La3Pd3Ga (space group C2/m) by r2SCAN meta-GGA -> formation energy from the elements -0.8 eV per atom
Hf2MnGa6 (space group No. 12) by r2SCAN meta-GGA -> formation energy from the elements -0.3 eV per atom
ordered Ba0.5Ca0.5AgBi (space group No. 164) by r2SCAN+rVV10 -> formation energy from the elements -0.7 eV per atom
MnVI6 (space group No. 12) by r2SCAN+U+rVV10 -> formation energy from the elements -0.5 eV per atom
BaCaNiF6 (space group P-31c) by r2SCAN+U -> formation energy from the elements -3.5 eV per atom
Cu2AlF6 (space group No. 58) by r2SCAN+U -> formation energy from the elements -2.6 eV per atom
C15H16INO (space group P-1) by r2SCAN+rVV10 -> formation energy from the elements -0.1 eV per atom
ZrCu5Zn7 (space group No. 44) by r2SCAN meta-GGA -> formation energy from the elements -0.2 eV per atom